With one-shot HSE06 on r²SCAN+rVV10 orbitals and geometries, we obtain for a slab model of the orthorhombic Pca21 HfO2 (001) surface (free-standing, 4 cation layers) (c is the polar axis, 2 O per 26 Å² exchanged for F on each surface (2 F per O), faces assigned from the as-cleaved polarization) (remark: not checked against measurements) a polymorph energy of the bulk from which the slab was cut, measured from the monoclinic (P21/c) bulk of 71.9 meV per cation.